First-principles data

## α-cristobalite SiO2(101) with 4.9 single silanols per nm², reaction O-H* + AlH3(NEtMe2) → O-AlH2(NEtMe2)* + H2 (first ligand exchange), 1.63 nm² cell
HSE06-D3(BJ)//r²SCAN+rVV10 results
remark: not checked against measurements
pre-reaction adsorption energy (negative = energetically favorable): -0.96 eV
reaction energy after byproduct desorption, relative to the separated reactants: -2.16 eV
energy of reaction with all products still adsorbed, relative to the isolated reactants: -2.26 eV
desorption energy of the gas-phase product: 0.10 eV

## W [Im-3m], unsupported 1.12-nm-thick nanosheet with (110) faces, made, 5 atomic layers, with 7 O atoms/nm² adsorbed in an ordered layer on the top face, 300 K, current along [1-1-1]
PBEsol + non-self-consistent spin-orbit coupling on rescaled r²SCAN geometries results
remark: not checked against measurements
conductance per unit width in the ballistic limit: 11.8 G₀/nm
ballistic conductance per unit area: 0.821 ×10¹⁵ S/m²
ballistic conductance per unit area relative to bulk: 0.945
conductivity normalised by its bulk value at the same constant τ: 0.620
ballistic conductance ratio G/G_clean (same crystallographic direction): 0.732

## [Hf(C2H5NO2)(OH)2(H2O)3]²⁺(aq) + C2H5NO2(aq) ⇌ [Hf(C2H4NO2)(C2H5NO2)(OH)(H2O)3]²⁺(aq) + H2O, ligand, in any protonation state: glycinate
PBE0-D3(BJ)/SMD//B3LYP-D4 with 12 explicit outer waters results
remark: not checked against measurements, and ωB97M-V/SMD's mean absolute error on binding constants is 2.5 log units
decadic logarithm of Keq at 25 °C: 0.5

## GaAs (F-43m) with Mn replacing 3.12% of the Ga atoms (6.9×10²⁰ cm⁻³), periodic array of neutral dopants, at the undoped r2SCAN lattice, site symmetry -43m, no spin-orbit coupling
LAK on r²SCAN geometries results
remark: not checked against measurements
Fermi level penetration into the valence band (rigid bands of the pure host, same hole density): 0.222 eV
Fermi-level DOS of the undoped crystal in the rigid-band approximation (RBA) at the same hole density p: 4.9e+21 per eV per cm³

## bare (0001)-oriented β-Si3N4 surface, F atom (bonded to Si of the surface) of reacted SiF4 (split into F3Si (on N and Si) and F (on Si)), coverage 0.67 per nm²
PBEsol ΔSCF on r²SCAN+rVV10 geometries results
remark: its lab check passed, but had no case like this; the surface is metastable, as it has a lower form; other products may be lower
BE(F 1s) relative to E_vac of the surface prior to adsorption (single-line experimental calibration): 691.82 eV

## indium gallium oxide (amorphous, 1 In per 2 Ga), O atom (bonded to 3 In and 1 Ga; 3.24 Å from the defect) at interstitial H (charge +1; as a hydroxyl; nearest metals In at 2.5 Å, In at 2.5 Å, In at 2.7 Å, Ga at 2.7 Å and Ga at 2.7 Å)
r2SCAN results
remark: not checked against measurements; a learned potential made the glass; without the cell's charged background, about 0.2 eV higher per unit of positive charge; with the core hole its sign may differ
O 1s BE shift (initial state only) vs. mean O BE of the defect-free film: 0.39 eV
ΔEB(O 1s, initial state) with respect to the same site in the defect-free cell: 0.09 eV

## substrate-free Hf0.5Zr0.5O2 film with a thickness of 6 cation layers, cut parallel to the (100) plane of the polar Pca21 crystal, polar axis c, Hf and Zr in alternate planes, with 1 NH3 taken up on each face per 26 Å² cell
r²SCAN on r²SCAN+rVV10 geometries results
remark: not checked against measurements; the bare film is only metastable
energy of adsorption on the initially bare film, per NH3 (negative when energetically favoured): -1.132 eV

## parallel-oriented bilayer of MgI2 undergoing interlayer sliding from AbC AbC to AbC BcA order, sites lettered from the bottom, anions in capitals
LDA results
remark: not checked against measurements
a (fixed at the monolayer value): 4.072 Å
sliding barrier relative to AbC AbC stacking: 16.23 meV per unit cell
area-normalised sliding barrier from the AbC AbC stacking: 1.131 meV Å⁻²
sliding barrier out of AbC BcA stacking: 12.46 meV per unit cell
maximum interlayer shear stress for sliding out of AbC AbC stacking: 237 MPa

## near-interface oxygen vacancy in a-La2O3/a-SiO2, 1.2 Å into the amorphous SiO2 from interface 1, total charge 0, reaction: Si-Si + HF → Si-F + H-Si
HISS results
remark: one path at one site in one model; may include a change elsewhere in the stack; not checked against measurements
forward activation energy: 1.71 eV

## 4H-SiC, complex of magnesium on the silicon site and titanium on the silicon site (MgSi–TiSi), on the hexagonal site of Si and the quasi-cubic site of Si, net spin 3 μB at charge +1 and 2 μB at charge 0
HSE06 results
remark: the spin is unsure; the pair isn't bound at some charges
transition level ε(0/+) measured from the VBM: 0.18 eV
transition level ε(0/+) measured down from the CBM: 2.96 eV

## RuAl(110) surface carrying 4.0 adsorbed oxygen atoms per nm², with no adsorbates beforehand, reaction H2O(g) → O(surface) + H2(g), 1.00 nm² cell
rev-vdW-DF2//r²SCAN+rVV10 results
remark: r2SCAN+rVV10 missed its lab check; a rebuilt layer, which a real surface needn't reach; r2SCAN+rVV10's magnetism here may be an artefact
mean differential reaction energy over the range from zero to this coverage: -1.33 eV

## MgO [Fm-3m], complex of boron on the magnesium site and titanium on the magnesium site (BMg–TiMg), charge +1, spin 1, about C1 symmetry, nucleus: O with 1 B at 1.39 Å, 3 Mg at 2.11 to 2.26 Å and 1 Ti at 2.25 Å, 2.25 Å from the atom with the most spin
PBEsol on HSE06 geometries results
isotropic ¹⁷O hyperfine constant A_iso: -13.0 MHz
¹⁷O anisotropic hfi parameter (A∥ − a)/2: 0.71 MHz
CQ(¹⁷O): -3.34 MHz
integrated spin magnetization in the atom's Voronoi volume: 0.058 electrons

## C [Fd-3m], complex of oxygen on a lattice site and tin on a lattice site (OC–SnC), charge +1, spin 1/2, about Cs symmetry, nucleus: Sn with 1 O at 1.88 Å and 5 C at 1.88 to 2.58 Å, part of the defect, 2.61 Å from the atom with the most spin
r²SCAN on HSE06 geometries results
remark: the isotropic part lacks core polarization
¹¹⁹Sn isotropic hyperfine parameter: 150 MHz
anisotropic ¹¹⁹Sn hyperfine coupling constant b (A∥ = a + 2b): -14.9 MHz

## interstitial O near the interface of Si2N2O on Si(001), 0.3 Å into the Si from interface 2, bonded to 2 Si at charge 0, bonded to 2 Si at charge -2
r2SCAN results
remark: one site in one model; one charge is only metastable; the defect moves or rebonds away from this site; the same calculation in HSE06 missed its lab check
energy of the 0/-2 charge transition level above the valence-band maximum of silicon: 1.19 eV

## monoclinic ZrO2 [P21/c], complex of aluminum on the zirconium site and chlorine on the oxygen site (AlZr–ClO), charge +1, spin 1/2, on the O site with 3 Zr at a mean 2.09 Å, about C1 symmetry, nucleus: O with 1 Al at 1.97 Å and 3 Zr at 2.18 to 2.60 Å, 2.65 Å from the atom with the most spin
r²SCAN on HSE06 geometries results
remark: this charge is never the stable one
integrated spin magnetization in the atom's Voronoi volume: 0.061 electrons

## clean Mo(110) surface, band of the symmetric stretch of H bonded to Mo and Si (mixed with the antisymmetric stretch of H bonded to Mo and Si; 2 modes per cell) at the reacting site after the step SiH3(NiPr2) → SiH3* + NiPr2*, 1.1 nm² cell
rev-vdW-DF2 results
remark: not checked against measurements; the product may have lower forms
infrared band strength per cell for out-of-plane polarisation: 13 km/mol

## single Au adatom on one-layer MoTe2, unreacted with the surface
rev-vdW-DF2 results
remark: the same calculation in r2SCAN+rVV10 missed its lab check
energy gain on adsorption of an isolated atom, E(slab) + E(free atom) − E(adatom/slab): 1.27 eV

## diamond cubic Si, complex of zinc on a lattice site and a chromium interstitial defect (Zn(Si)–Cr(i)), charge +1, spin 3/2, about C3v symmetry, nucleus: Si with 4 Si at 2.36 to 2.40 Å and 1 Cr at 2.87 Å, 2.87 Å from the atom with the most spin, mean of 3 alike
r²SCAN on HSE06 geometries results
remark: may be spin-contaminated
integrated spin magnetization in the atom's Voronoi volume: 0.025 electrons

## conversion of one adsorbed N2H4 to 2 adsorbed NH2 species on the iridium (211) surface precovered by NH at an areal density of 9.1 per nm², 1.09 nm² cell
harmonic transition-state theory on r²SCAN+rVV10//rev-vdW-DF2 results
remark: the same calculation in rev-vdW-DF2 missed its lab check on clean surfaces' barriers; the barrier may be too high, as the path starts above the reactants' lowest state; the saddle has no imaginary mode on a rigid slab; the layer rearranges into a higher form than its reference, and a lower one may exist; the barrier may be too low, as DFT didn't follow the whole path; any barrier to entering the layer is left out
common logarithm of the reaction probability per surface collision from the gas phase at 300 °C, layer blocking not included: -1.2

## the aqueous equilibrium [Y(H2PO4)(H2O)7]²⁺ ⇌ [Y(HPO4)(H2O)7]⁺ + H⁺, ligand, in any protonation state: phosphate
PBE0-D3(BJ)/SMD//B3LYP-D4 with 12 explicit outer waters results
remark: the same calculation in ωB97M-V/SMD missed its lab check; the method's mean absolute error on like measurements is 2.2 log units
acid ionization constant (pK_a) at 25 °C: -0.2

## the product complex of the gas-phase silylation MoCl4 + Si2Cl6 → Mo(SiCl3)Cl3 + SiCl4, triplet
r²SCAN-D4//ωB97X-D3(BJ) results
remark: not checked against measurements
ΔH(298 K) relative to separated reactants: -20.5 kJ/mol

## a shorted capacitor of polar (Pca21) Hf0.5Zr0.5O2 (001) between O-ended RuO2(100) electrodes, 8 cation planes thick, ordered alloy, rutile RuO2 strained to fit the film, abrupt single-domain model, polarization counted from cubic fluorite, with 1/2 O added and 1/2 H added for each outermost cation at its top interface, polarized toward the top interface, at the interface that the polarization points toward
r²SCAN+rVV10 results
remark: not checked against measurements; the film reconstructed here
interface distance d from the film's terminal cations to the electrode's first atomic layer: 1.78 Å
corrugation of the electrode plane nearest the film: 0.60 Å
areal charge density σ of the nearer electrode half from Bader analysis: -1.36 e/nm²
avg. Bader charge, outermost film H: 0.66 e
avg. Bader charge, outermost film O: -1.21 e
Δz_max of the film's H beyond its outermost cations: 1.71 Å

## Pd2Si [P-62m], dissolved Na, rich limits set by the pure elements or spontaneous vacancies, ignoring other compounds
r2SCAN results
remark: this method missed its lab check
equilibrium activation energy Q for diffusion via Pd vacancies in the Pd-rich limit, measured from its lowest-energy site: 3.87 eV
equilibrium activation energy Q for diffusion via Pd vacancies in the Si-rich limit, measured from its lowest-energy site: 1.60 eV

## GaN (P63mc) with Sc on 1.39% of the Ga sites (6.1×10²⁰ cm⁻³), periodic array of neutral dopants, at the undoped r2SCAN lattice, no spin-orbit coupling
TASK on r²SCAN geometries results
remark: the same calculation in HSE06 missed its lab check
calculated Δ(EC − EV) on doping for the host-like band edges: 0.059 eV